Computed values

Calculations on Ir₃U (Pm3̄m) with DFT-PBE yield a mass density of 20.41 g/cm³, an energy above the lowest-energy combination of other phases of -211 meV atom⁻¹, an atomisation energy per atom of 7.70 eV/atom and an electronic density of states at the Fermi level N(E_F) of 0.91 per eV per atom. With DFT-PBE, we obtain for PtZn₂O₄ (Imma) a net magnetic moment μ of 0.0 μ_B/atom. Calculations on TcEuH₈ (C2/m) with DFT (r2SCAN) yield a net magnetic moment μ of 0.7 μ_B/atom. Calculations on ZnRuGe (Fdd2) with DFT (r2SCAN) yield a net magnetic moment μ of 0.0 μ_B/atom. With r²SCAN+rVV10, we obtain for NaKAs₂Te₂O₁₂ (P312) a volume per atom of 13 Å³ per atom. With DFT (r2SCAN), we obtain for AlScB₂O₆ (C2/c) a net magnetic moment μ of 0.0 μ_B/atom. With r²SCAN+U, we obtain for Co₂Rb₃O₅ (Cm) a volume per atom of 22 Å³ per atom. With DFT-PBE, we obtain for BiCsS₂ (R3̄m) a volume per atom of 31 Å³ per atom. With r²SCAN+U, we obtain for ZnAlCrO4 (P-4m2) a mass density of 5.01 g/cm³ and an energy above the lowest-energy combination of other phases of 2 meV atom⁻¹. Calculations on Cr₂NaO₄ (Imma) with r²SCAN+U yield a maximum on-site magnetic moment of 2.37 μB, a saturation magnetization of 0.76 T, an absolute value of the spin polarization at E_F of 100 % and an energy of the lowest non-ferromagnetic order relative to the ferromagnetic state of 12.9 meV per magnetic atom. Calculations on Fe2OCl4 (P-1) with r²SCAN+U+rVV10 yield a calculated electronic band gap of 2.7 eV. With DFT (r2SCAN), we obtain for BaFe3Ge5 (P6/mmm) a formation energy from the elements of -0.2 eV/atom.